When La6GeSb2 in Amm2 is calculated with r2SCAN+rVV10, the Fermi-level density of states g(EF) in the presence of SOC is 0.49 per eV per atom.
We ran DFT-r2SCAN on Zn₃RhSc₃Ge₂ in P6̄2m, hexagonal and found that its Fermi-level DOS projected onto Sc 3d orbitals (per eV per Sc atom) is 0.68, its Fermi-level DOS projected onto Rh 4d orbitals (per eV per Rh atom) is 0.39, its Fermi-level DOS projected onto Zn 3d orbitals (per eV per Zn atom) is 0.016, its Fermi-level DOS projected onto Ge 4s orbitals (per eV per Ge atom) is 0.008 and its Fermi-level DOS projected onto Ge 4p orbitals (per eV per Ge atom) is 0.25.